tetragonal SrMg2Ag4 [I4/mmm, #139] by DFT-PBEsol → energy of formation -0.24 eV per atom
triclinic AlTe8Se7O32 [P1, #1] by r2SCANh → computed band gap 1.49 eV
(110)-oriented cubic Pb6GeO8 surface [F-43m, #216] by r2SCAN+rVV10 → semilocal electron affinity 2.86 eV, semilocal ionisation energy 5.41 eV
trigonal SrLa4Si3O13 [P-3, #147] by DFT-r2SCAN → net moment 0.00 μB per atom
monoclinic LaYO2(O2) [C2/m, #12] by DFT-r2SCAN → volume 14.9 Å³ per atom
hexagonal Gd2Mn3Cu9P7 [P-6, #174] by DFT-r2SCAN → bulk modulus 118 GPa
3R-molybdenum diselenide [R3m, #160] by r2SCAN+rVV10 → energy of formation -0.75 eV per atom [measured: MoSe2 (P63/mmc): formation enthalpy = -234.4 kJ/mol, or -0.8098 eV/atom (298 K, fluorine combustion calorimetry)]
Lu11Y12TaO26(O2)11 [P1] by DFT-r2SCAN → energy of formation -3.20 eV per atom